Computed values

1. Ce₂N₂Se(112̄0) surface in P3̄m1, film 5.8 angstroms in thickness: PET-OMat-S+D3(BJ) (machine-learned potential) surface energy 1.24 J/m²
2. Mo₈Ti(100) surface in I4/mmm, film 9.4 angstroms in thickness: r2SCAN+SOC calculated E_gap 0.00 eV